SevenNet-0 (machine-learned potential) gives GaAlTe2 in P4/mmm, No. 123 (superlattice with 1/1 periodicity) a shear modulus (VRH average) of 23.14 GPa, an aggregate Young's modulus Y (VRH) of 59.03 GPa, a Voigt-Reuss-Hill Poisson ratio ν_VRH of 0.275, a longitudinal sound speed in the polycrystalline material of 3.717 km/s, a transverse sound velocity vt of the polycrystalline aggregate of 2.069 km/s and a θD from the mean sound velocity of 228.6 K.